{"compound": "Ga2Al5N7 (gallium aluminum nitride)", "space_group": "#12", "system": "(1 0 0) surface, t_film = 9.1 Å", "method": "r²SCAN+D3(BJ)+SOC", "remark": "doubtful: the cells may differ in a second way, such as a distortion that only some of them made, so their differences needn't come from the stated change", "surface energy γ [J/m^2]": 2.0}
{"compound": "Si7C", "space_group": "I-42m", "system": "(100) surface, 12.9 Å film", "method": "DFT-HSE06", "computed E_g (direct) [eV]": 0.411}
{"compound": "Cl2INa", "space_group": "#166", "system": "Te-on-I substitution (Te_I), substitution level 1/7", "method": "DFT-PBEsol", "substitution energy E_sub [eV]": 1.2}
{"compound": "Zn2CuGaS4", "space_group": "I-42m", "method": "DFT-HSE06", "computed VBM–CBM gap [eV]": 2.6}